AuLiSb (#129) by r²SCAN → mass per unit volume 8.039 g cm⁻³, average distance from each atom to its closest neighbor 2.791 Å
Ga₂AgTi (#225), in the TiAgAl₂ lattice by AM05 → density of states within about 0.2 eV of the Fermi energy 0.914 states/eV per atom, mean Fermi velocity ⟨vF⟩ 2.893 10⁵ m/s
Zr2CoAg (Amm2), -1.5% biaxial strain in the (010) plane by PET-OMat-S (machine-learned potential) → volume 18.5 Å^3/atom
EuNb6Cd2Sn4 (P6/mmm) by PBE+U → net magnetic moment μ 0.57 Bohr magnetons per atom
1T-hafnium diselenide by rev-vdW-DF2 → lowest Γ-point phonon frequency excluding acoustic modes (imaginary reported as negative) 94.66 cm^-1
FeMnTi₂ (#123) by PET-OMat-S (machine-learned potential) → bulk modulus B 173 GPa
NbTaLu₂O₈ (#3) by GGA-PBE → unit-cell parameter a 5.089 Å, b-axis lattice constant 5.507 Å, unit-cell edge length c 5.265 Å, mass per unit volume 8.504 g cm⁻³, average distance from each atom to its closest neighbor 1.975 Å, lattice angle β of the conventional cell 95.76 degrees
LiNbO3 (P4mm), +1.12% shear strain between [001] and [110] by GW (G₀W₀@PBE) → calculated band-gap energy 3.38 eV [experiment: unstrained LiNbO3 (R3c): optical gap 3.8 eV (optical absorption)]
ZrHfS₄, 2D sheet by r²SCAN → directional harmonic mean hole mass ⟨1/mh*⟩⁻¹ 0.276 m_e
Zr₂GeO₆ (#164), in the Zr₂NbO₆ lattice by SCAN → calculated band-gap energy 2.24 eV
GaTlSeTe (#187) by r2SCAN+D3(BJ) → mass per unit volume 6.482 g cm⁻³, average distance from each atom to its closest neighbor 2.632 Å, unit-cell parameter a 4.102 Å, unit-cell edge length c 16.90 Å, mean bond length between the Tl site and its 4 nearest neighbours 2.745 Å
zircon-type BTaO₄ by r2SCAN+D3(BJ) → calculated minimum vertical band gap 4.110 eV
B₂PN, 2D sheet by GGA-PBEsol → E_vac − E_VBM 4.85 eV
IrTiO₄ (#65), [001] axis strained uniaxially by +1.5% by GGA-PBEsol → volume 10.6 Å^3/atom
Au₂Rb₂I₃Cl₃ (#42) by BLYP+D3 → E_form -1.15 eV atom⁻¹
Si₂CGe (#156), [0001] axis strained uniaxially by -1.5% by r²SCAN → volume 15.1 Å^3/atom